Calculated properties

Compound & Method & Remark & Result \\
\hline
Ge$_{26}$Sb$_{12}$Se$_{43}$S$_{19}$ glass & r²SCAN & a learned potential made the glass & static dielectric constant 12.1 \\
37Ta$_2$O$_5$-49.3TiO$_2$-13.7SiO$_2$ glass (mol%) & r2SCAN with HSE06's shift & a learned potential made the glass & calculated Tauc bandgap E$_g$ 4.27 eV; refractive index at 633 nm 2.158 \\
amorphous Si61Al27B12 oxide & r2SCAN with HSE06's shift & a learned potential made the glass & calculated Tauc bandgap E$_g$ 6.82 eV; refractive index at 633 nm 1.498 \\
amorphous Si8Te58S34 & r2SCAN with HSE06's shift & a learned potential made the glass & refractive index at 1550 nm 3.951 \\
As$_{34}$Ge$_{27}$Se$_{39}$ glass & r2SCAN+rVV10 & a learned potential made the glass & density 4.656 g/cm^3; modulus of elasticity 26.2 GPa; average coordination number Z 2.88; bond length (mean) 2.444 angstrom; energy of formation -0.0535 eV per atom \\
94SiO$_2$-6ZrO$_2$ glass (mol%) & r²SCAN & a learned potential made the glass & static dielectric constant 4.10 \\
Ge$_{25}$Se$_{48}$Te$_{27}$ glass & r2SCAN with HSE06's shift & a learned potential made the glass & refractive index at 1550 nm 2.830 \\
83SnO$_2$·11.7In$_2$O$_3$·5.3Ga$_2$O$_3$ glass & r2SCAN+rVV10 & a learned potential made the glass & density 6.592 g/cm^3; modulus of elasticity 128 GPa; avg. CN of cations 5.78; bond length (mean) 2.077 angstrom; energy of formation -1.77 eV per atom \\
As$_{41}$Ge$_{22}$S$_{37}$ glass & r2SCAN+rVV10 & a learned potential made the glass & density 3.784 g/cm^3; modulus of elasticity 25.6 GPa; average coordination number Z 2.83; bond length (mean) 2.368 angstrom; energy of formation -0.0830 eV per atom \\
Ge$_{33}$Sb$_{28}$Se$_{23}$S$_{16}$ glass & r²SCAN & a learned potential made the glass & static dielectric constant 23.9 \\
amorphous Si76Mg24 oxide & r²SCAN & a learned potential made the glass & static dielectric constant 4.91 \\
Ge$_5$S$_{60}$Te$_{35}$ glass & r2SCAN+rVV10 & a learned potential made the glass & density 3.763 g/cm^3; modulus of elasticity 14.3 GPa; average coordination number Z 2.19; bond length (mean) 2.389 angstrom; energy of formation 0.0775 eV per atom \\